{"formula": "L12-ordered Fe3Pt", "expt.": "ordered moment 2.7 μB (Cu3Au type, for Fe, 4.2 K, atomically ordered)", "xc": "PBE", "electronic density of states near the Fermi level (within about 0.2 eV) [states/eV per atom]": 1.062, "avg. Fermi velocity vF [10⁵ m/s]": 3.227, "spin polarization P close to the Fermi level [%]": -59.25, "highest spin moment of any atom [Bohr magnetons]": 2.768}
{"formula": "Heusler MnFe2Al", "xc": "LDA", "remark": "not the ground state; doubtful", "electronic density of states near the Fermi level (within about 0.2 eV) [states/eV per atom]": 0.626, "spin polarization P close to the Fermi level [%]": 85.61}
{"formula": "TiAl", "sg": "P-6m2", "xc": "SCAN", "electronic density of states near the Fermi level (within about 0.2 eV) [states/eV per atom]": 0.785, "avg. Fermi velocity vF [10⁵ m/s]": 3.887, "spin polarization P close to the Fermi level [%]": -26.45, "highest spin moment of any atom [Bohr magnetons]": 0.530, "E − E(CuPt-type) [meV atom⁻¹]": -74.55}
{"formula": "Ba2PrSbO6", "sg": "Fm-3m", "case": "+2.4% biaxial strain parallel to (110)", "xc": "PBEsol", "remark": "doubtful: the average over energy may be far from the value at the Fermi level itself, and can even change the other way", "electronic density of states near the Fermi level (within about 0.2 eV) [states/eV per atom]": 0.578}
{"formula": "CrNbCSi", "sg": "R3m", "case": "+1% biaxial strain parallel to (0001)", "xc": "PBEsol", "electronic density of states near the Fermi level (within about 0.2 eV) [states/eV per atom]": 0.919, "avg. Fermi velocity vF [10⁵ m/s]": 2.566, "spin polarization P close to the Fermi level [%]": -9.48, "highest spin moment of any atom [Bohr magnetons]": 0.379, "strain energy [meV atom⁻¹]": 2.099, "⟨σ∥⟩ (tension positive) [GPa]": 2.828}
{"formula": "1T-RhTe2", "sg": "P-3m1", "xc": "optB88-vdW", "electronic density of states near the Fermi level (within about 0.2 eV) [states/eV per atom]": 0.548, "avg. Fermi velocity vF [10⁵ m/s]": 6.538}
{"formula": "Ta6SnGe", "sg": "Pm-3", "case": "+1.5% biaxial strain parallel to (001)", "xc": "PBEsol", "electronic density of states near the Fermi level (within about 0.2 eV) [states/eV per atom]": 1.080, "strain energy [meV atom⁻¹]": 6.973, "⟨σ∥⟩ (tension positive) [GPa]": 4.973}
{"formula": "CaCuP", "sg": "P63/mmc", "case": "-1.5% biaxial strain in the (0001) plane", "xc": "LAK", "remark": "doubtful", "electronic density of states near the Fermi level (within about 0.2 eV) [states/eV per atom]": 0.071}
{"formula": "AgTaW2", "sg": "Cmm2", "xc": "r2SCAN", "electronic density of states near the Fermi level (within about 0.2 eV) [states/eV per atom]": 0.548, "avg. Fermi velocity vF [10⁵ m/s]": 5.058}
{"formula": "Ga2Al2N3As", "sg": "Pm", "xc": "SCAN", "electronic density of states near the Fermi level (within about 0.2 eV) [states/eV per atom]": 0.014}
{"formula": "bcc Cs", "expt.": "shear modulus 0.647 GPa (A2 (bcc)), Young's modulus 1.7 GPa (bcc, 298 K), C11 2.47 GPa (bcc, single crystal, 78 K), C12 2.16 GPa (bcc, C' extrapolated to 4.2 K from 63-78 K data)", "xc": "vdW-DF", "electronic density of states near the Fermi level (within about 0.2 eV) [states/eV per atom]": 0.940, "avg. Fermi velocity vF [10⁵ m/s]": 6.710, "G_VRH [GPa]": 2.33, "polycrystalline Young's modulus (Hill) [GPa]": 6.29, "second-order elastic constant C11 [GPa]": 8.10, "second-order elastic constant C12 [GPa]": 6.55}
{"formula": "Hf3ZrN4", "sg": "C2/m", "case": "+2% uniaxial deformation along [001], cell otherwise fixed", "xc": "rev-vdW-DF2", "electronic density of states near the Fermi level (within about 0.2 eV) [states/eV per atom]": 0.304}